{"formula": "Sr3CdO4", "sg": "Cmmm", "xc": "r²SCAN shifted to the HSE06 gap", "refractive index at long wavelengths": 1.93, "electronic permittivity": 3.73, "refractive index at 589 nm": 1.98, "birefringence at long wavelengths": 0.014, "birefringence at 589 nm": 0.016, "Abbe number": 26}